Simulation summary

rev-vdW-DF2 gives Al(C2H5)3 adsorbed on Al/Ir-terminated IrAl(110) precovered with 2.9 CH2CHCH2 per nm² (1.02 nm² cell) (remark: an adsorbed state may be short-lived; it may split as it lands) a shortest Al–Ir bond length between adsorbate and surface of 2.83 Å, a max. Al-C bond length (adsorbate) of 2.04 Å and a longest C–C bond in the adsorbed species of 1.54 Å.